As₂HfY (R3̄m, #166) was studied in r²SCAN, where its elastic shear modulus equals 68 GPa and its elastic modulus equals 167 GPa.